Calculated properties

Within ωB97X-D3(BJ), gaseous MoCl3(PMe3)⁻ (quintet, anion of: trichloro(trimethylphosphine)molybdenum) is found to have a vibrational zero-point energy of 3.222 eV.

Within ωB97X-D3(BJ), gaseous InCl(OEt)⁻ (singlet, anion of: chloro(ethoxo)indium) is found to have a vibrational zero-point energy of 1.901 eV.

gaseous OsF3⁻ (quintet, anion of: osmium trifluoride) was studied in ωB97X-D3(BJ), where its vibrational zero-point energy equals 0.131 eV.

Within ωB97X-D3(BJ), gaseous CH2ClBr⁻ (doublet, in loosely held pieces, anion of: bromochloromethane) is found to have a vibrational zero-point energy of 0.637 eV, a lowest normal-mode frequency (harmonic) of 39 cm⁻¹ and a harmonic wavenumber of the highest-frequency mode of 3304 cm⁻¹.

Within ωB97X-D3(BJ), gaseous BF3(thf) (name: trifluoro(tetrahydrofuran)boron) is found to have a vibrational zero-point energy of 3.629 eV.

gaseous Ge(SiH3)4 (name: tetrakis(silyl)germane) was studied in ωB97X-D3(BJ), where its vibrational zero-point energy equals 2.765 eV.

gaseous Si3H8⁻ (doublet, anion of: trisilane) was studied in ωB97X-D3(BJ) (remark: the ion is at best metastable), where its vibrational zero-point energy equals 1.702 eV.

Within ωB97X-D3(BJ), gaseous ZnMeEt (name: ethyl(methyl)zinc) is found to have a vibrational zero-point energy of 2.725 eV.

gaseous Ti(OMe)4(OH2) (name: aquatetramethoxotitanium) was studied in ωB97X-D3(BJ), where its vibrational zero-point energy equals 5.261 eV.

gaseous MoCl4(PMe3)2 (name: tetrachlorobis(trimethylphosphine)molybdenum) was studied in ωB97X-D3(BJ), where its vibrational zero-point energy equals 6.454 eV.

Within ωB97X-D3(BJ), gaseous RhCp(CO)(SMe2)⁺ (doublet, cation of: carbonyl(cyclopentadienyl)(dimethyl sulfide)rhodium) is found to have a vibrational zero-point energy of 4.690 eV.

Within ωB97X-D3(BJ), gaseous ZnH(tBu) (name: (tert-butyl)hydridozinc) is found to have a vibrational zero-point energy of 3.463 eV.

Within ωB97X-D3(BJ), gaseous Mg(OH)(OEt)⁺ (doublet, cation of: ethoxo(hydroxo)magnesium) is found to have a vibrational zero-point energy of 2.137 eV.

gaseous SiHF3⁻ (doublet, anion of: trifluorosilane) was studied in ωB97X-D3(BJ) (remark: the ion is at best metastable), where its vibrational zero-point energy equals 0.412 eV, its lowest normal-mode frequency (harmonic) equals 242 cm⁻¹ and its harmonic wavenumber of the highest-frequency mode equals 2065 cm⁻¹.

Within ωB97X-D3(BJ), gaseous VO(OH)3 (name: trihydroxooxovanadium) is found to have a vibrational zero-point energy of 1.216 eV, a lowest normal-mode frequency (harmonic) of 239 cm⁻¹ and a harmonic wavenumber of the highest-frequency mode of 3905 cm⁻¹.

Within ωB97X-D3(BJ), gaseous HfMe4⁻ (doublet, anion of: tetramethylhafnium) (remark: the ion is at best metastable) is found to have a vibrational zero-point energy of 3.623 eV.